Calculated properties

Q: What does r2SCAN give for Fe3C (R-3c)?
A: The total magnetic moment per atom is 1.67 μB per atom.
Experimentally, Fe3C (cementite, Pnma) has a saturation moment per atom of 1.2 μB (291 K, average per Fe atom at 18 C).

Task: estimate the r2SCAN result for the (001) face of Fe2Mn (I4/mmm) (5.3 Å film).
Answer: total magnetic moment per atom 2.97 μB per atom